| formula | symmetry | case | lab value | method | remark | net magnetization [Bohr magnetons per atom] |
|---|---|---|---|---|---|---|
| Cr₃Ge | Fm3̄m, no. 225 | -0.5% equibiaxial strain in (111) | - | DFT-PBEsol | - | 0.43 |
| Na₃Mn₂BiO₆ | C2/m, no. 12 | - | - | r2SCAN+rVV10 | - | 0.00 |
| cubic FeBiO₃ | - | - | FeBiO3 (perovskite): saturation moment per atom = 0.01 μB (in a saturating field, 5 K, weak ferromagnetism of canted antiferromagnet, epitaxial film, SQUID magnetometry) | DFT-r2SCAN | not the ground state | 0.00 |
| TiHf₂VO₈ | C222, no. 21 | -1% equibiaxial strain in (100) | - | WC | - | 0.08 |
| HfTiVS6 | P3m1 | on the lattice of HfTiVSe6 | - | TM | - | 0.11 |
| WCoPt₂ | I4/mmm, no. 139 | antiferromagnetic order between adjacent (001) planes | - | DFT-PBEsol | - | 0.00 |
| chromium diarsenide (CrAs₂) | Pnnm, no. 58 | ↑↓↑↓ spin order | - | vdW-DF-cx | - | 0.00 |
| CrMnSe₄ | C2/m, no. 12 | - | - | rVV10 | - | 0.87 |
| Ti₂Ag₃ | I4/mmm, no. 139 | - | - | PBEsol+SOC | - | 0.32 |
| Fe₅CoNi₂ | I4/mmm, no. 139 | +2% equibiaxial strain in (001) | - | r2SCAN-L | - | 2.02 |
| SmNi2Sb2 | I4/mmm | - | - | DFT (LDA) | not the ground state | 1.16 |
| Ti₂VSSe₅ | P3m1, no. 156 | - | - | r2SCAN+SOC | - | 0.12 |
| BaCu₃O₄ | Cmmm, no. 65 | +2.25% [001] uniaxial strain, lateral dimensions fixed | - | DFT (LDA) | doubtful | 0.00 |
| Sr₂ReCdO₆ | Fm3̄m, no. 225 | - | - | DFT-r2SCAN | - | 0.10 |
| LuMnRh2 | Pmmm | on the lattice of TiMnRh2 | - | DFT-PBEsol | - | 0.00 |
| Cr₃WTi₂C₆ | C2/m, no. 12 | under uniaxial strain of -1.5% in the [010] direction | - | DFT-PBEsol | - | 0.17 |